Computed values

We ran LAK + Landauer transport on the hcp Ru(0001) / L12 Al3Lu(111) junction (listed from the bottom up, matched at 13:3 surface cells, strained by up to 2.3%, each crystal's close-packed rows turned from the last one's by 16°) (remark: the same calculation in r2SCAN missed its lab check on sharp joins of pure metals; an idealized interface) and found that its specific resistance is 1.59 fΩ m², its mean electron reflection probability (incident from the lower Ru) is 78.7 %, its mean electron reflection probability (incident from the upper Al3Lu) is 34.5 % and its Landauer conductance per area is 0.3564 ×10¹⁵ S/m².